Calculated properties

r2SCAN+rVV10 run on proton sitting on O at the 180° domain wall parallel to (100) in the polar orthorhombic Pca2₁ phase of Hf0.5Zr0.5O2, with the tetragonal pattern reversed and the polar layers in register, cations ordered in planes that alternate along c, charge +1, defect at (0.25, 0.75, 0.25) of the non-polar parent's cell, 3-fold O site, one defect per 51 Å² of wall (remark: not checked against measurements; uncorrected for its images' field, which can attract the wall) finished: trapping energy of the defect at the domain wall, positive if attractive = 0.349 eV, defect energy offset between the two domains, magnitude = 0.002 eV